First-principles data

Compound  Symmetry  Theory  Calculated volume deformation potential a_V of the bandgap [eV]  Bandgap shift per unit pressure [meV per GPa]  Calculated change in the minimum direct gap per unit volumetric strain [eV]
ordered Ge0.125Si0.875  #215  r²SCAN  1.95  -20.7  1.95